First-principles data

When SrPbCu2O2S2 (P3m1) is calculated with PBEsol+DMFT, the maximum long-time d-shell magnetic moment in the paramagnetic phase is 0.082 μ_B, the max. instantaneous d moment is 0.640 μ_B and the quasiparticle mass enhancement is 1.093.

When ScRhZn4 (F-43m) is calculated with PBEsol+DMFT, the maximum long-time d-shell magnetic moment in the paramagnetic phase is 0.000 μ_B and the max. instantaneous d moment is 1.109 μ_B.

When Fe2Ga2S5 (P-3m1) (+2.4% strain along the [11-20] axis, no transverse cell relaxation) is calculated with PBEsol+DMFT (remark: not the ground state), the maximum long-time d-shell magnetic moment in the paramagnetic phase is 3.780 μ_B and the max. instantaneous d moment is 3.815 μ_B.

We ran PBEsol+DMFT on B2 MnPd (under +3.6% shear between [110] and [001]) (remark: not the ground state) and found that its maximum long-time d-shell magnetic moment in the paramagnetic phase is 3.976 μ_B and its max. instantaneous d moment is 4.053 μ_B.

We ran PBEsol+DMFT on FeRuGa6 (Pmn21) and found that its maximum long-time d-shell magnetic moment in the paramagnetic phase is 0.071 μ_B and its max. instantaneous d moment is 1.675 μ_B.

When TiS2 (titanium disulphide) (Pca21) is calculated with PBEsol+DMFT, the maximum long-time d-shell magnetic moment in the paramagnetic phase is 0.000 μ_B and the max. instantaneous d moment is 1.465 μ_B.

When InMnP (P4/nmm) is calculated with PBEsol+DMFT, the maximum long-time d-shell magnetic moment in the paramagnetic phase is 0.667 μ_B, the max. instantaneous d moment is 1.977 μ_B and the quasiparticle mass enhancement is 1.689.

We ran PBEsol+DMFT on Co2Pt2CuAl (P4mm) and found that its maximum long-time d-shell magnetic moment in the paramagnetic phase is 1.518 μ_B, its max. instantaneous d moment is 1.867 μ_B and its quasiparticle mass enhancement is 2.851.

We ran PBEsol+DMFT on CaRuAs (P-6m2) and found that its maximum long-time d-shell magnetic moment in the paramagnetic phase is 0.172 μ_B, its max. instantaneous d moment is 1.444 μ_B and its quasiparticle mass enhancement is 1.176.

We ran PBEsol+DMFT on ε-titanium(II) oxide and found that its maximum long-time d-shell magnetic moment in the paramagnetic phase is 0.081 μ_B, its max. instantaneous d moment is 1.475 μ_B and its quasiparticle mass enhancement is 1.216.

We ran PBEsol+DMFT on ScCdNi4 (F-43m) and found that its maximum long-time d-shell magnetic moment in the paramagnetic phase is 0.109 μ_B, its max. instantaneous d moment is 0.993 μ_B and its quasiparticle mass enhancement is 1.563.

We ran PBEsol+DMFT on MoAu3 (Pmmn) and found that its maximum long-time d-shell magnetic moment in the paramagnetic phase is 1.130 μ_B, its max. instantaneous d moment is 2.186 μ_B and its quasiparticle mass enhancement is 1.772.